DFT results

Ag6Au (R-3m), under 7.5 GPa
functional: r²SCAN
mean density of states in a window of roughly ±0.2 eV centred on EF: 0.259 states/eV per atom

ZnPt5P (P4/mmm), under 5 GPa
functional: GGA-PBEsol
mean density of states in a window of roughly ±0.2 eV centred on EF: 0.440 states/eV per atom

Co2FeNi6 (C2/m)
functional: r²SCAN
mean density of states in a window of roughly ±0.2 eV centred on EF: 0.848 states/eV per atom
spin polarization near EF: -69.10 %
maximum spin magnetic moment on a single atom: 3.032 μ_B

fcc Ta
functional: r²SCAN
mean density of states in a window of roughly ±0.2 eV centred on EF: 1.104 states/eV per atom
avg. Fermi velocity vF: 5.867 10⁵ m/s
energy relative to the Cccm phase: 146.1 meV/atom

gamma-Nb4N3
functional: BLYP
mean density of states in a window of roughly ±0.2 eV centred on EF: 0.406 states/eV per atom

AlFeCo (I4mm)
functional: r2SCAN-L
mean density of states in a window of roughly ±0.2 eV centred on EF: 0.602 states/eV per atom
avg. Fermi velocity vF: 3.577 10⁵ m/s
spin polarization near EF: -35.72 %
maximum spin magnetic moment on a single atom: 2.287 μ_B

Ni3AgIn4 (Im-3m)
functional: GGA-PBEsol
mean density of states in a window of roughly ±0.2 eV centred on EF: 0.377 states/eV per atom

Po (P3221)
functional: PBEsol+SOC
remark: doubtful: it relaxed to a cell whose proportions differ from the given one's by over 8%
mean density of states in a window of roughly ±0.2 eV centred on EF: 0.612 states/eV per atom
avg. Fermi velocity vF: 7.634 10⁵ m/s

Co3Mn2Ge (P-3m1), under 6 GPa
functional: MS-PBEl
mean density of states in a window of roughly ±0.2 eV centred on EF: 0.329 states/eV per atom
spin polarization near EF: 99.12 %
maximum spin magnetic moment on a single atom: 3.033 μ_B

Ga5N2P2Sb (I-4m2)
functional: mBEEF
remark: doubtful
mean density of states in a window of roughly ±0.2 eV centred on EF: 0.120 states/eV per atom

MgZrZn (P4/nmm), +4.5% shear strain between [100] and [001]
functional: r2SCAN+D3(BJ)-ATM
mean density of states in a window of roughly ±0.2 eV centred on EF: 0.510 states/eV per atom
strain energy Es: 7.931 meV/atom
shear stress component: 2.942 GPa

Nb2CaSrO6 (P4/mmm)
functional: r²SCAN
mean density of states in a window of roughly ±0.2 eV centred on EF: 0.252 states/eV per atom

ZnRuCa2O6 (I4/m)
functional: WC
mean density of states in a window of roughly ±0.2 eV centred on EF: 0.352 states/eV per atom
spin polarization near EF: 96.07 %
maximum spin magnetic moment on a single atom: 0.960 μ_B

InTe2 (P6_3/mmc)
functional: rVV10
mean density of states in a window of roughly ±0.2 eV centred on EF: 0.671 states/eV per atom
energy relative to the Cmcm phase: 135.2 meV/atom

CoPb2SbO6 (Fm-3m)
functional: GGA-PBEsol
mean density of states in a window of roughly ±0.2 eV centred on EF: 0.634 states/eV per atom
spin polarization near EF: -66.72 %
maximum spin magnetic moment on a single atom: 2.565 μ_B

RhOsLa2Si4 (Amm2), [100] axis strained uniaxially by -2%
functional: GGA-PBEsol
mean density of states in a window of roughly ±0.2 eV centred on EF: 0.444 states/eV per atom
strain energy Es: 4.261 meV/atom
uniaxial stress (+ tensile, − compressive): -3.468 GPa

Cu3Ge (Pm-3m), under +2.25% shear between [001] and [110]
functional: MS1
mean density of states in a window of roughly ±0.2 eV centred on EF: 0.299 states/eV per atom
avg. Fermi velocity vF: 10.11 10⁵ m/s
strain energy Es: 1.336 meV/atom
shear stress component: 1.540 GPa

AlCo4Mn3 (Cmmm), +2.25% (001) biaxial strain
functional: GGA-PBEsol
mean density of states in a window of roughly ±0.2 eV centred on EF: 0.656 states/eV per atom
spin polarization near EF: 85.08 %
maximum spin magnetic moment on a single atom: 2.716 μ_B
strain energy Es: 10.63 meV/atom
half-trace of the in-plane stress tensor (compression negative): 6.745 GPa

Ru3Ti (Pm-3m)
functional: GW (G0W0@PBEsol)
mean density of states in a window of roughly ±0.2 eV centred on EF: 1.220 states/eV per atom
avg. Fermi velocity vF: 4.151 10⁵ m/s

AlInPSb (P2_1/m), -1% (001) biaxial strain
functional: GGA-PBEsol
mean density of states in a window of roughly ±0.2 eV centred on EF: 0.289 states/eV per atom
strain energy Es: 1.547 meV/atom
half-trace of the in-plane stress tensor (compression negative): -1.185 GPa

Sn4NiMn (P4/mmm)
functional: r²SCAN
remark: not the ground state
mean density of states in a window of roughly ±0.2 eV centred on EF: 0.388 states/eV per atom
spin polarization near EF: 7.45 %
maximum spin magnetic moment on a single atom: 3.753 μ_B

USbSe (P4/nmm)
functional: r²SCAN
mean density of states in a window of roughly ±0.2 eV centred on EF: 0.659 states/eV per atom
spin polarization near EF: 74.89 %
Hill shear modulus: 44.49 GPa
polycrystalline Young's modulus (Hill): 110.1 GPa
second-order elastic constant C11: 125.3 GPa
second-order elastic constant C12: 70.58 GPa

A15 AuV3
functional: AM05
mean density of states in a window of roughly ±0.2 eV centred on EF: 1.800 states/eV per atom

Ag2Cu4Pt (Imm2), +2.4% uniaxial strain along [100]
functional: GGA-PBEsol
mean density of states in a window of roughly ±0.2 eV centred on EF: 0.311 states/eV per atom
strain energy Es: 2.452 meV/atom
uniaxial stress (+ tensile, − compressive): 2.305 GPa

LiO (Fm-3m)
functional: LDA (VWN)
mean density of states in a window of roughly ±0.2 eV centred on EF: 1.211 states/eV per atom
avg. Fermi velocity vF: 2.585 10⁵ m/s

Cd2Ni3Ir3 (Pmmm)
functional: r2SCAN+rVV10
mean density of states in a window of roughly ±0.2 eV centred on EF: 1.078 states/eV per atom
spin polarization near EF: -16.41 %
maximum spin magnetic moment on a single atom: 0.603 μ_B

WP2 (C2/m)
functional: r²SCAN
mean density of states in a window of roughly ±0.2 eV centred on EF: 0.271 states/eV per atom

GaFe5Si2 (I4/mmm)
functional: GGA-PBEsol
mean density of states in a window of roughly ±0.2 eV centred on EF: 0.463 states/eV per atom
spin polarization near EF: 29.00 %
maximum spin magnetic moment on a single atom: 2.289 μ_B
spin-orbit-induced magnetic anisotropy energy (positive for an easy axis): -0.006 meV/atom
magnetocrystalline anisotropy energy density (positive for an easy axis): -0.088 MJ/m³
orbital moment of the most magnetic element: 0.008 μ_B

PdFeAs (P4/nmm), keeping the FePdP lattice
functional: r²SCAN
mean density of states in a window of roughly ±0.2 eV centred on EF: 0.500 states/eV per atom
spin polarization near EF: -40.57 %
maximum spin magnetic moment on a single atom: 1.500 μ_B

NiTiSi3 (Cmmm)
functional: r2SCAN+rVV10
mean density of states in a window of roughly ±0.2 eV centred on EF: 0.262 states/eV per atom

Y3Se2S2 (C2/m)
functional: r²SCAN
mean density of states in a window of roughly ±0.2 eV centred on EF: 0.335 states/eV per atom

ordered Sn2.5Si0.5C2 (R3m), under 8 GPa
functional: r2SCAN+rVV10
remark: doubtful: the k-mesh, or the interpolation on it, may be too coarse
mean density of states in a window of roughly ±0.2 eV centred on EF: 0.311 states/eV per atom